Computed values

In3GaAl2Sb6 (C222, #21) by MS0 (remark: doubtful: it includes the strain energy of another functional's geometry) => formation energy from the elements -0.16 eV atom⁻¹
La6SbBi5 (C2/m, #12), -0.75% [100] uniaxial strain by DFT-r2SCAN => mean atomic volume 36.5 A^3/atom
Y5Ti3N8 (R-3m, #166) by DFT-PBEsol (remark: without LO-TO splitting) => ω_max(Γ) 667 cm^-1
Sc3Ru2Ga (P4/mmm, #123) by DFT-HSE06 => calculated band-gap energy 0.00 eV
Mn5Pt4Au (P4/mmm, #123) by DFT-r2SCAN (remark: not the ground state) => formation energy from the elements -0.60 eV atom⁻¹
Y3PSb2 (P-3m1) by rev-vdW-DF2 (remark: doubtful: it includes the strain energy of another functional's geometry) => formation energy from the elements -1.35 eV atom⁻¹
Ta2Nb3Te4 (Cm, #8) by optB88-vdW => D(E) averaged from about 0.2 eV below to about 0.2 eV above E_F 0.583 states/eV per atom
CoNi7Si2Ge2 (Pm, #6), +2% biaxial strain parallel to (010) by PET-OMat-S (machine-learned potential) => mean atomic volume 11.6 A^3/atom
NaHSe (P21/m, #11), +2.25% shear deformation between [001] and [010] by DFT-r2SCAN => E_strained − E_unstrained 0.198 meV/atom, shear stress component 0.150 GPa
LaAg3AuSi2 (Amm2) by SevenNet-l3i5 (machine-learned potential) (remark: without LO-TO splitting) => ω_max(Γ) 365 cm^-1
La9Fe2Sn3 (P-3m1) by DFT-r2SCAN => mean atomic volume 30.3 A^3/atom
SrHOCl (P63mc, #186) by SevenNet-0 (machine-learned potential) => formation energy from the elements -2.20 eV atom⁻¹
Li4Sc3InTe8 (C2/m) by MS1 (remark: doubtful: the gap is so narrow that the bands may be inverted) => direction-averaged hole mass m_h (harmonic mean) 0.307 m₀
Ge2Ga2S5 (P-3m1, #164) by MS2 => D(E) averaged from about 0.2 eV below to about 0.2 eV above E_F 0.092 states/eV per atom
WNi3 (P63/mmc, #194) by DFT-PBEsol => elastic constant C33 477.4 GPa, elastic constant C44 83.68 GPa, Poisson's ratio (Voigt–Reuss–Hill average) 0.326, isotropic aggregate V_P 5.601 km s⁻¹, speed of sound (shear waves, polycrystal) 2.845 km s⁻¹, elastic Debye temperature θ_D 420.1 K
CrTe2 (C2/m, #12), uud state by DFT (LDA) => D(E) averaged from about 0.4 eV below to about 0.4 eV above E_F 0.661 states/eV per atom, electron spin polarization in an energy window around E_F 17.74 %, highest spin magnetic moment among all atomic sites 2.425 μ_B